* oxygen-vacancy–nitrogen complex near the interface of o-Hf0.5Zr0.5O2(100) grown on a-SiO2, in orthorhombic Hf0.5Zr0.5O2, 0.3 Å from interface 1: HSE (remark: one site in one model; the passivant doesn't stay bonded at the defect) atomic charge of N in the intrinsic atomic orbital basis, charge state +4 0.16 e, Hirshfeld spin moment of the N atom carrying the most spin, charge state +4 0.57 Bohr magnetons